Simulation summary

| compound | case | theory | remark | transition-state energy (relative to the separated reactants) [eV] | activation barrier (from the adsorbed state) [eV] | shift of the transition-state energy by the inhibitor (inhibited less uninhibited surface, each at its best site) [eV] |
|---|---|---|---|---|---|---|
| a-HfO2 with an OH site density of 6.7 sites/nm² | reaction O-H* + HfCp(OMe)3 → O-Hf(OMe)3* + CpH (HfCp(OMe)3 = (cyclopentadienyl)trimethoxohafnium) at a full inhibitor layer of aniline (bound by aniline + OH* → C6H6N* + H2O; 4.2 per nm²), less one molecule per cell,, 1.19 nm² cell | HSE06-D3(BJ)//r2SCAN+rVV10 | not checked against measurements; a higher saddle may lie on the way; one patch of a glass that a learned potential made; the top may be a constrained point on the way into the layer | -0.09 | 0.98 | 1.52 |